DFT results

Task: estimate the r2SCAN result for asymmetric coincidence boundary in fcc Cu (Σ27, 35.4°, (1 -4 1)∥(-11 -4 5)) with an C interstitial (site ranked 35 of 65 by stability with a machine-learned interatomic potential (1 = most stable), 1.23 solute atoms/nm²) (remark: not checked against measurements).
Answer: energy change on moving the solute from its most stable site in bulk Cu to this site (negative if bound) -0.49 eV